First-principles data

At the HISS level, Si on Ga's site with added H near the interface of Si3N4 on the polar faces of GaN (Ga-face GaN(0001)/Si₃N₄, interface no. 1, 3.3 Å on the GaN side) (remark: one site in one model; shallow levels aren't counted; the passivant doesn't stay bonded at the defect; its depth differs with its charge) shows a stable charge with the Fermi level at the VBM of GaN of 2 e and a stable charge with the Fermi level at the CBM of GaN of 0.00 e.